Computed values

## ScZrIn (I4mm)
MACE-MPA-0 (machine-learned potential) results
remark: doubtful: it relaxed to a cell whose proportions differ from the given one's by over 8%
frequency of the lowest Γ-point optical mode (negative values denote imaginary frequencies): 103.3 1/cm

## YCuTe₂ (Cm, #8)
PET-MAD-S 1.6 (machine-learned potential) results
atomic volume: 28 Å^3/atom

## In₂Al₂AsSb₃ (R3m, #160)
MACE-MPA-0 (machine-learned potential) results
frequency of the lowest Γ-point optical mode (negative values denote imaginary frequencies): 30.49 1/cm

## Y₂NiCuC (P4/mmm, #123)
r2SCAN results
atomic volume: 18 Å^3/atom

## ZrPt₂S₅Se (Cm, #8)
rVV10 results
enthalpy of formation: -0.8 eV atom⁻¹

## CoNiAl4 (P4/mmm)
PBEsol results
remark: doubtful
mixing energy relative to CoAl₂ and NiAl₂ in the Fm3̄m structure: -2.218 meV atom⁻¹

## SrTa₂S₅O (Cm, #8)
r2SCAN results
atomic volume: 22 Å^3/atom

## Mg₆Pd₂Ga (P3̄m1, #164)
optB88-vdW results
remark: doubtful: it includes the strain energy of another functional's geometry
enthalpy of formation: -0.4 eV atom⁻¹

## WMo₃N₄ (P3̄m1, #164)
r2SCAN results
resistivity ρ at 300 K: 18 μΩ-cm

## HgCd5Se2Te4 (P3m1)
r2SCAN results
remark: without LO-TO splitting
ω_max(Γ): 185 1/cm

## In₃AlAs₂Bi₂ (P3m1, #156)
HSE06 results
frequency of the lowest Γ-point optical mode (negative values denote imaginary frequencies): 20.17 1/cm

## MgSeS (Cm, #8)
HSE06 results
mixing energy relative to MgSe₂ and MgS₂ in the R3̄m structure: 19.89 meV atom⁻¹